With r2SCAN+rVV10, we obtain for the P21/c monoclinic phase of Hf₀.₅Zr₀.₅O₂ with Ca dopants at 3.12% of cation sites and charge-neutralizing O vacancies at 1.56% of sites (in-plane lattice fixed to the polar phase's (111) plane at +3% biaxial strain, most stable orientation of this phase, one Zr₁₆Hf₁₅CaO₆₃ special quasirandom structure) (remark: not checked against measurements) a mean static dielectric constant at fixed strain of 19.7, a static permittivity normal to the film at fixed strain, with its long axis at about 55° to the film's normal, its twofold axis at about 55° to the film's normal and the normal within its obtuse angle of 20.2, a mean high-frequency relative permittivity of 4.79, a smallest principal static relative permittivity, strain-clamped of 16.3, an intermediate principal low-frequency dielectric constant at constant strain, ionic plus electronic of 20.7 and a maximum principal static dielectric constant, strain-clamped of 22.1.
With r2SCAN+rVV10, we obtain for the reaction O-Hf(NEtMe)3* + MeNH2 → O-Hf(NHMe)(NEtMe)2* + HNEtMe (co-reactant's ligand exchange; following O-H* + Hf(NEtMe)4 → O-Hf(NEtMe)3* + HNEtMe; the grafted Hf is bonded to one O and one OH of the surface) on low-cristobalite SiO₂(101) with 4.9 single silanol groups per square nanometre (surface supercell of 1.63 nm²) (remark: other bonds change too) a ZPE contribution to the overall reaction energy, with reactants and products both at infinite separation of 0.05 eV.
Calculations on the reaction [C4H10N]* + Ru(tmm)(CO)3 → [C4H10N]Ru(tmm)(CO)2* + CO (Ru(tmm)(CO)3 = tricarbonyl(trimethylenemethane)ruthenium) at a full inhibitor layer of butylamine (bound by BuNH2 → C4H10N* + ½ H2; 5.6 per nm²) on clean TiN(100) surface (supercell area of 1.78 nm²) with optB88-vdW//r2SCAN+rVV10 (remark: not checked against measurements; from a constrained structure, not a true saddle; its electronic state is in doubt) yield a surface reaction barrier starting from the adsorbed state of 3.91 eV.
Calculations on the gas-phase reaction cyclo[C(CH3)CH2CH2CH2CH2CH] → cyclo[C(CH3)CHCH2CH2CH2CH] + H with a collision-limit estimate on ωB97M(2)//PBE0-D3(BJ) with Lindemann falloff (remark: not checked against measurements) yield a decadic logarithm of the maximum rate coefficient in s⁻¹ at 300 °C in 100 Pa of N₂ of -15.1.
With r2SCAN, we obtain for sigma-5 (210)[001] symmetric tilt grain boundary in fcc Rh with Ta impurity (substitutional at a Rh site 1.9 Å from the GB plane, one solute per 0.81 nm²) (remark: this method missed its lab check) a segregation energy relative to a substitutional site in bulk Rh (negative = favorable segregation) of -0.04 eV.
Calculations on gaseous ZrO(OH) (name: hydroxooxozirconium) with r2SCAN-D4//ωB97X-D3(BJ) (remark: not checked against measurements) yield an IP_vert of 6.75 eV, an adiabatic ionization energy (AIE) of 6.70 eV, a vertical electron affinity of 0.89 eV, an adiabatic electron affinity of 0.96 eV and a VDE (anion) of 0.97 eV.
Calculations on Fᵢ migration in ZrN (zirconium mononitride) (space group Fm3̄m) with RPBE on rescaled r2SCAN geometries (remark: not checked against measurements) yield an E_m (3D diffusion, without ZPE) of 1.55 eV and an activation energy for three-dimensional migration including r2SCAN zero-point energy of 1.52 eV.
Calculations on a C atom (bonded to 2 O and C) of intact adsorbed acetic acid on hydroxyl-covered monoclinic HfO₂(1̄11) with OH densities of 2.3 nm⁻² (terminal) and 2.3 nm⁻² (bridging) (θ = 0.76 nm⁻²) with PBEsol ΔSCF on r2SCAN+rVV10 geometries (remark: not checked against measurements; at best metastable, as a reacted form is lower; less sure, as electrons probably drifted into a level that the hole pulls down) yield a C 1s core-level shift with respect to C bound to 2 O and another C in gaseous AcOH of -1.03 eV.
Calculations on the gas-phase reaction MoOF4 + SiH3NHSiH3 → Mo(N(SiH3)2)(OH)F4 (second reactant: a molecular model of an imide bridge; surface modeled: silicon nitride) with CCSD(T)//ωB97X-D3(BJ) (remark: not checked against measurements) yield a Δ_rH(298 K) of 62.5 kJ mol⁻¹.
With optB88-vdW//r2SCAN+rVV10, we obtain for the reaction MoO2Cl2 → MoO2Cl* + Cl* at a full inhibitor layer of isopropanol (bound by iPrOH → C3H7O* + ½ H2; 3.9 per nm²), less one molecule per cell, on pristine Mo(110) (supercell area of 1.54 nm²) (remark: not checked against measurements) an E(adsorbed products) − E(separated reactants) of -4.65 eV.
Calculations on the O_C–v_Si center in 4H-silicon carbide (4H polytype, charge -2, on the Si site with 4 C at 1.88 to 1.89 Å and the C site with 4 Si at 1.88 to 1.90 Å, atom: C with 3 Si at 1.77 to 1.78 Å, 2.1 Å from the defect) with HSE06 ΔSCF on r2SCAN geometries (remark: such values missed their lab check) yield a C 1s binding energy shift with respect to the corresponding site in the pristine bulk of -2.72 eV and a C 1s BE shift referenced to the mean over C sites in the pristine host of -2.75 eV.
Calculations on CH₂C* dissociation to CHC* + H* at the (111) surface of copper with r2SCAN+rVV10//rev-vdW-DF2 (remark: the same calculation in rev-vdW-DF2 missed its lab check) yield a reaction barrier measured from the adsorbed reactant of 1.03 eV.
Calculations on the reaction [C4H9S]* + CoCp(CO)2 → [C4H9S]Co(C5H5)(CO)* + CO (CoCp(CO)2 = dicarbonyl(cyclopentadienyl)cobalt) at a full inhibitor layer of butanethiol (bound by BuSH → C4H9S* + ½ H2; 5.7 per nm²), less one molecule per cell, on bare Ru(0001) (1.57 nm² cell) with optB88-vdW//r2SCAN+rVV10 (remark: not checked against measurements; a spectator ligand has slipped on or left its metal; other bonds change too) yield a reaction energy between isolated reactants and isolated products of 0.93 eV.
With RPBE, we obtain for Si substituting for Ni at the metastable form of the coincidence interface of Si-terminated NiSi2(111) with O-terminated α-quartz SiO2(0001) (one antisite atom per 0.88 nm², 7:4 coincidence of surface cells, 19.1° rotation, SiO₂ strained by 2.4% and 2.4%) (remark: the same calculation in r2SCAN missed its lab check; an idealized interface, with no sites tried inside the SiO2; the partner has distorted; the clean interface may be only metastable; the fracture surfaces are metastable; the conductor would break within itself first; the bare oxygen-rich face may have a lower form) a Rice–Wang change in the work of separation per antisite atom on the NiSi₂ fracture surface (negative if embrittling) of -0.89 eV.
Calculations on the B_Si–Hᵢ center in beta-silicon nitride (N↑ − N↓ equivalent to 0 μB at q = 0 and 1 μB at q = -1, higher-lying local minimum at q = -1) with DD-r2SCAN (remark: it has rearranged away from the named sites; one charge is never the lowest (negative U); such values missed their lab check) yield a vertical photoionisation energy for electron release from charge state -1 of 2.87 eV, a vertical emission energy for radiative capture of a hole by the defect in charge state -1 of 4.08 eV and a vertical optical ionization energy, hole to the valence band, initial charge state 0 of 6.94 eV.
Calculations on the etch step (*Si)GeCl3 → *SiCl + GeCl2(g) (GeCl2 leaving; once the site has reacted with 2 HCl) on Si₀.₅Ge₀.₅(100)-(2×1):Cl (one Cl per dimer atom) (Ge site with initial bond lengths Ge–Cl 2.15, 2.16, 2.16 Å and Ge–Si 2.45 Å, 2.16 and 2.45 Å bonds cleaved, 1.22 nm² cell) with transition-state theory on r2SCAN+rVV10 (remark: this method missed its lab check on barriers; includes the strain of a crowded layer; one random arrangement of the alloy) yield a log10(k/s⁻¹) for barrier crossing at 25 °C of -1.5, a log10(k/s⁻¹) for barrier crossing at 250 °C of 4.7 and a log10(k/s⁻¹) for barrier crossing at 600 °C of 8.0.
Calculations on a free pair of neutral hydrogen and lanthanum atoms (lowest-lying state found, measured from the free-atom dissociation limit) with scalar-relativistic ωB97M-V (remark: not checked against measurements) yield an interaction energy ΔE_int at 1.2 Å of 3.775 eV, an interaction energy ΔE_int at 1.3 Å of 1.475 eV, an interaction energy ΔE_int at 1.4 Å of -0.106 eV, an interaction energy ΔE_int at 1.5 Å of -1.198 eV and an interaction energy ΔE_int at 1.6 Å of -1.944 eV.
With ωB97M-V//ωB97X-D3(BJ), we obtain for electron-impact ion-pair formation from gas-phase Ca(O₂CH)₂ yielding Ca(O₂CH)⁺ and O₂CH⁻ (remark: not checked against measurements) a thermochemical onset at 0 K of 7.76 eV.
With LAK, we obtain for Sc2Pt3Si2 (space group Pbam) (r2SCAN structure, axes c < a < b) a specific Sharvin conductance, (111) plane of 0.156 ×10¹⁵ S/m².
Calculations on the aqueous cleavage of the Si-O bond of SiF3-OSi(CH3)3 (a cluster model of a silylated oxide or low-k film) by F⁻ (associative pathway, 3 additional explicit waters, etchant concentration 1 mol/L) with ωB97M-V/C-PCM//B3LYP-D4 (remark: this method missed its lab check) yield a ΔG(separated reactants → product complex) at 25 °C of -14.8 kJ mol⁻¹.
With LC-ωPBE-D3(BJ)/SMD//B3LYP-D4 with no outer waters, we obtain for the conversion of [Ge(OH)₄] to [Ge(C₂H₃O₂)(OH)₃(H₂O)] by uptake of one C₂H₄O₂ molecule in water (ligand, in any protonation state: acetate) (remark: not checked against measurements, and ωB97M-V/SMD's mean absolute error on binding constants is 8.1 log units) a log K at 25 °C of -6.5.
Calculations on the reaction [C8H17S]* + Mo(CO)6 → [C8H17S]Mo(CO)5* + CO at a full inhibitor layer of 1-octanethiol (bound by OctSH + OH* → C8H17S* + H2O; 4.5 per nm²), less one molecule per cell, on amorphous Al2O3 with 7.2 OH per nm² (1.11 nm² cell, gas at 10 Pa) with transition-state theory on r2SCAN+rVV10 (remark: not checked against measurements; an unconfirmed saddle; one patch of a glass that a learned potential made; the slab has a lower form; with estimated vibrations) yield an Arrhenius activation energy E_a with the adsorbed state as initial state, T = 250 °C of 2.52 eV, a log10 A (s⁻¹), reaction from the adsorbed state, 250 °C of 12.3, a log10 k_fwd (k_fwd in s⁻¹, adsorbed reactant) at 250 °C of -12.0, a decadic logarithm of the reverse reaction rate constant, k in s⁻¹, at 250 °C of 0.2 and a log10 of the reaction probability at 250 °C of -24.9.
Calculations on the C_O–N_O center in ordered Hf₀.₅Zr₀.₅O₂ (space group Pc) (polar orthorhombic phase, Hf and Zr in alternate (001) planes, charge +1, on the O site with 2 Hf at 2.12 to 2.24 Å and 2 Zr at 2.15 to 2.26 Å and the O site with 2 Hf at 2.13 to 2.25 Å and 2 Zr at 2.13 to 2.26 Å, atom: C with 1 N at 1.32 Å, 2 Zr at 2.20 to 2.23 Å and 2 Hf at 2.52 to 2.88 Å, part of the defect) with PBEsol ΔSCF on r2SCAN geometries (remark: such values missed their lab check) yield a C 1s binding energy minus that of carbon substituting for oxygen in charge state -2 of 4.40 eV.
Calculations on AlH2(acac) adsorbed on Al/Ir-terminated IrAl(110) (acac: acetylacetonate) with r2SCAN+rVV10//rev-vdW-DF2 (remark: the same calculation in rev-vdW-DF2 missed its lab check; a bond is so stretched that an adsorbate may be little more than its pieces) yield a surface binding energy of the adsorbate, E_b (negative if bound) of -4.31 eV and a formation energy w.r.t. Al(s) + CH₄(g) + H₂O(g) + H₂(g) of 0.62 eV.